{"compound": "Mo(110) (clean surface)", "system": "reaction ZnEt2 → C4H9Zn* + H* (by C-H scission; ZnEt2 = diethylzinc) at a full inhibitor layer of aniline (bound by aniline → C6H6N* + ½ H2; 2.6 per nm²), 1.54 nm² cell", "method": "r2SCAN+rVV10", "remark": "not checked against measurements; the inhibitors move aside, over an unknown barrier", "TS energy relative to separated reactants [eV]": 1.22, "energy barrier with respect to the adsorbed state [eV]": 1.87, "ETS(inhibited) − ETS(uninhibited), each at its best site [eV]": 2.94, "reaction energy before product desorption, relative to the separated reactants [eV]": 0.82}
{"compound": "OH-terminated amorphous Al2O3 (7.2 OH nm⁻²)", "system": "reaction O-H* + MoCl5 → O-MoCl4* + HCl at a full inhibitor layer of CF3C2H4SH (bound by CF3C2H4SH + OH* → C3H4SF3* + H2O; 2.7 per nm²), 1.11 nm² cell", "method": "r2SCAN+rVV10", "remark": "an unconfirmed saddle; one patch of a glass that a learned potential made; other bonds change too; the slab has a lower form", "q_Bader of the reacting O atom at the transition state [e]": -1.25, "q_Bader of the reacting H atom at the transition state [e]": 0.48, "q_Bader of the reacting Mo atom at the transition state [e]": 2.18, "q_Bader of the reacting Cl atom at the transition state [e]": -0.54}
{"compound": "intermediate in the aqueous cleavage of the B-O bond of B(OH)2-OPO(OH)2 (a cluster model of borophosphosilicate glass) by HF with H3O⁺", "system": "3 further explicit waters, etchant at 1 mol/L, its parts already together, associative path; at this point: adduct", "method": "ωB97M-V/SMD//B3LYP-D4", "B(central)–O(leaving) Wiberg index": 0.69, "central B atomic charge (IAO) [e]": 0.97, "q_IAO(leaving O) [e]": -0.86, "Wiberg index of the B–F bond just formed": 0.73}
{"compound": "2-atom tantalum nucleus on the surface of monolayer WSe2", "system": "lowest form found, unreacted with the surface", "method": "rev-vdW-DF2", "remark": "the same calculation in r2SCAN+rVV10 missed its lab check; rests on an intact structure that is metastable against reacting with the surface; the flat form isn't level", "−E_form per atom of the adsorbed cluster, relative to isolated adatoms (positive = stable) [eV]": 1.58, "energy to remove one atom from the cluster as an isolated adatom [eV]": 3.16, "energy per metal atom referenced to the bulk phase of the metal [eV]": 4.84, "mean adsorption energy per atom relative to free atoms (positive = exothermic) [eV]": 3.42}
{"compound": "single gas-phase pair of neutral As and Nb atoms", "system": "lowest electronic state found, head-on collision, by centre-of-mass energy", "method": "scalar-relativistic r2SCAN", "remark": "not checked against measurements", "minimum approach distance at an energy of 1000 eV [Å]": 0.619, "minimum approach distance at an energy of 3000 eV [Å]": 0.4431}
{"compound": "Sc segregated at the fcc Cu Σ5 (310)[001] symmetric tilt GB", "system": "substituting for Cu, 2.47 solute atoms per nm²", "method": "LAK + Landauer transport", "remark": "the same calculation in r2SCAN missed its lab check on pure metals' clean boundaries; may not be converged", "excess specific resistance relative to the clean boundary [fΩ m²]": 0.147, "RA [fΩ m²]": 0.304, "average electron reflection coefficient [%]": 25.8, "Landauer conductance per unit area [×10¹⁵ S/m²]": 0.8482}
{"compound": "the gas-phase reaction TeCl(NH2) → TeCl + NH2", "method": "a collision-limit estimate on PBE0-D3(BJ)", "remark": "not checked against measurements; spin-orbit coupling is treated only roughly", "upper-limit estimate of log10(k∞ / s⁻¹) at T = 200 °C": -8.2, "upper-limit estimate of log10(k∞ / s⁻¹) at T = 300 °C": -3.7, "upper-limit estimate of log10(k∞ / s⁻¹) at T = 400 °C": -0.6}
{"compound": "AlI2 adsorbed on Al/Ir-terminated IrAl(110)", "method": "r2SCAN+rVV10//rev-vdW-DF2", "remark": "the same calculation in rev-vdW-DF2 missed its lab check; some starts fell apart, so it may be short-lived", "formation energy referenced to solid Al and gas-phase HI and H2 [eV]": -4.52}
{"compound": "a-In–Ga–Zn–O with cation ratio In:Ga:Zn = 5:1:6", "system": "O atom (bonded to 1 In and 2 Zn; to 2 In and 2 Zn without the defect; 2.96 Å from the defect) at an O vacancy (charge +2; the missing O was bonded to 1 In, 1 Ga and 1 Zn; nearest metals Zn at 2.4 Å, Ga at 2.7 Å, In at 2.8 Å, Zn at 3.2 Å and Zn at 3.3 Å)", "method": "r²SCAN", "remark": "such values missed their lab check; a learned potential made the glass", "¹⁷O quadrupolar coupling constant C_Q [MHz]": 3.61, "quadrupolar asymmetry parameter ηQ": 0.56}
{"compound": "bare Co(0001) slab", "system": "surface Co atom (bonded to 9 Co, and to Mo of the adsorbate; level with the adsorbate-free surface's top heavy atom) beside reacted Mo(CO)6 (split into C5MoO5 (on Co) and CO (on Co)), coverage 1.19 per nm²", "method": "r2SCAN ΔSCF on r2SCAN+rVV10 geometries", "remark": "its lab check passed, but had no case like this; its calibration, in a metal, may not carry over; other products may be lower; about the mean of a spin-split line", "Fermi-referenced Co 2p3/2 XPS binding energy calibrated to a single measured peak [eV]": 778.40}
{"compound": "OH-terminated amorphous SiO2 (4.1 OH nm⁻²)", "system": "reaction O-H* + Ru(EtCp)2 → O-Ru(EtCp)* + EtCpH (Ru(EtCp)2 = bis(ethylcyclopentadienyl)ruthenium) at a full inhibitor layer of butyltrihydroxysilane (bound by Si(nBu)(OH)3 + H* → SiC4H11O2* + H2O; 2.8 per nm²), less one molecule per cell,, 1.45 nm² cell, gas at 10 Pa", "method": "transition-state theory on r2SCAN+rVV10", "remark": "not checked against measurements; an unconfirmed saddle; one patch of a glass that a learned potential made; the separated products may be too high; the slab has a lower form; with estimated vibrations", "log10 of the net turnover frequency in s⁻¹ at 150 °C, neglecting competing reactions": -17.2, "log10 of the net turnover frequency in s⁻¹ at 250 °C, neglecting competing reactions": -14.6, "log10 of the net turnover frequency in s⁻¹ at 350 °C, neglecting competing reactions": -12.7}
{"compound": "gas-phase abstraction reaction of IrF6 with SiCl3 to give IrF5 and SiCl3F", "method": "collision theory for hard spheres 5 Å across", "remark": "not checked against measurements; no saddle was found, and the real rate may be far lower", "upper-bound log₁₀[k∞(100 °C)/(cm³ molec⁻¹ s⁻¹)]": -9.6, "upper-bound log₁₀[k∞(200 °C)/(cm³ molec⁻¹ s⁻¹)]": -9.6, "upper-bound log₁₀[k∞(300 °C)/(cm³ molec⁻¹ s⁻¹)]": -9.5, "upper-bound log₁₀[k∞(400 °C)/(cm³ molec⁻¹ s⁻¹)]": -9.5}
{"compound": "a-In–Ga–Zn–O with cation ratio In:Ga:Zn = 1:4:1", "system": "O atom (neighbours Ga at 1.78 Å (which has 3 O), Zn at 1.90 Å (4 O), In at 2.24 Å (6 O); 3.06 Å from the defect) at an O vacancy (charge +1; the missing O was bonded to 1 In, 1 Ga and 1 Zn; nearest metals Ga at 1.7 Å, In at 2.0 Å, Zn at 2.5 Å, Ga at 3.2 Å and Ga at 3.5 Å)", "method": "LAK on r2SCAN geometries", "remark": "a learned potential made the glass; this form is never the stable one in HSE06", "spin-up minus spin-down s-electron count in the atomic PAW sphere [electrons]": 0.003, "p contribution to the atom's net spin in its projector augmented-wave (PAW) sphere [electrons]": 0.078}
{"compound": "oxygen vacancy in a metal-insulator-metal structure with amorphous Al2O3 and W(110) electrodes", "system": "3.7 Å from the electrode's outer plane at interface 1, in the amorphous Al2O3, at a site bonded to 3 Al, 8.8×10¹³ per cm²", "method": "HSE06", "remark": "one site in one model; not checked against measurements", "ΔEf at the gate-electrode Fermi level, O2 molecules as reference [eV]": 6.23, "O scavenging energy, site to electrode interstitial (negative if favorable) [eV]": 6.94}
{"compound": "the reaction SiCl2CH3* → CH3* + SiCl2* on Ru(0001)", "method": "RPBE//rev-vdW-DF2", "ETS − EIS, with the adsorbed reactant as initial state [eV]": 0.76}
{"compound": "dissociative ionization of gas-phase SiI4 by electron impact to give SiI3⁺ + I + 2e⁻", "method": "PBE0-D3(BJ)//ωB97X-D3(BJ)", "remark": "not checked against measurements", "Eth (thermochemical, 0 K) [eV]": 10.07}
{"compound": "beta-Ga2O3", "space_group": "C2/m", "system": "F on O's site next to N on O's site, charge +1, spin 1/2, on the O site with 3 Ga at a mean 1.91 Å and the O site with 3 Ga at a mean 1.87 Å, about C1 symmetry, nucleus: Ga with 3 O at 1.83 to 1.86 Å and 1 N at 1.89 Å, 1.89 Å from the atom with the most spin", "method": "r2SCAN on HSE06 geometries", "CQ(⁶⁹Ga) [MHz]": 14.5, "atomic spin population (Voronoi partitioning) [electrons]": -0.003}
{"compound": "Sn in place of one Si atom 3.2 Å below the Si-terminated Mo3Si(110) surface", "method": "rev-vdW-DF2", "remark": "this method missed its lab check on pure metals", "substitutional energy of Sn at the Si site (reference states: crystalline α-Sn and Si) [eV]": 1.69}
{"compound": "amorphous InGaZnO4 cooled from the melt at 3 K/ps", "system": "O atom (bonded to 1 In and 4 Zn at 1.96 to 2.40 Å), defect-free, quenched sample 5", "method": "r2SCAN with semicore states", "remark": "such values missed their lab check; a learned potential made the glass", "¹⁷O quadrupolar coupling constant C_Q [MHz]": -2.09}
{"compound": "gaseous AlCl3(AsH3)⁻", "system": "doublet, anion of: (arsine)trichloroaluminium", "method": "ωB97X-D3(BJ)", "center-to-ligand Al-Cl separation [Å]": 2.162, "internuclear separation R(Al–As) [Å]": 2.549, "smallest As–Al–Cl valence angle [°]": 106, "θ_max(As–Al–Cl) [°]": 115, "Cl-Al-Cl bond angle (min.) [°]": 109, "maximum Cl–Al–Cl valence angle [°]": 110}
{"compound": "loss of one F atom from adsorbed AlCl2F to the surface, forming AlCl2* and F*, on Al-terminated Al3Ti(110)", "method": "optB88-vdW//rev-vdW-DF2", "remark": "the same calculation in rev-vdW-DF2 missed its lab check", "ETS − EIS, with the adsorbed reactant as initial state [eV]": 0.62, "transition-state level on the energy profile, with the gas-phase reactant as zero [eV]": -1.52}
{"compound": "the gas-phase dissociative electron attachment e⁻ + NiF(acac) → NiF⁻ + acac", "system": "acac: acetylacetonato", "method": "ωB97M-V//ωB97X-D3(BJ)", "remark": "not checked against measurements; a ground state's spin is unsure; an electronic state is unsure", "Eth (thermochemical, 0 K) [eV]": 2.76}
{"compound": "wurtzite GaN with Sc on 41.7% of the cation sites", "system": "(0001) film at +3% biaxial strain, one quasi-random Ga28Sc20N48 cell", "method": "LDA", "remark": "not checked against measurements", "basal-plane static dielectric constant at fixed strain": 11.95, "static dielectric constant parallel to c at constant strain, ε∥^S": 18.75}
{"compound": "Σ15 (5-12)[11-2] symmetric tilt grain boundary in fcc Ir", "method": "r²SCAN", "remark": "not checked against measurements", "interfacial work of separation [J/m2]": 4.63}